* Cd1 Pb4 S3 Se2 (space group No. 107): HSE06 me* 0.21 m0